HSE06 + transition-state theory with a kT/h prefactor run on near-interface C dangling bond backed by three Si, SiO2 on the polar faces of 4H-SiC, model 3, 0.7 Å into the 4H-SiC from interface 2, the C face, (000-1), of 4H-SiC against SiO2, total charge 0, reaction: C• + H2 → C-H + H (remark: one path at one site in one model; this method missed its lab check) finished: lg(k_f/s⁻¹), ZPE-corrected, at 125 °C = 10.6, lg(k_f/s⁻¹), ZPE-corrected, at 400 °C = 11.8, log10 of the reverse-reaction rate per second with zero-point vibrational energy correction, 125 °C = 10.9, log10 of the reverse-reaction rate per second with zero-point vibrational energy correction, 400 °C = 11.9
HSE06 + transition-state theory with a kT/h prefactor run on a regular Si-O bond near the interface of SiO2 on Si0.75Ge0.25(001) strained to Si, 0.8 Å into the amorphous SiO2 from interface 1, total charge 0, reaction: Si-O + H2 → Si-H + H-O (remark: one path at one site in one model; not checked against measurements) finished: lg(k_f/s⁻¹), ZPE-corrected, at 125 °C = -26.7, lg(k_f/s⁻¹), ZPE-corrected, at 400 °C = -10.3, log10 of the reverse-reaction rate per second with zero-point vibrational energy correction, 125 °C = 5.3, log10 of the reverse-reaction rate per second with zero-point vibrational energy correction, 400 °C = 8.6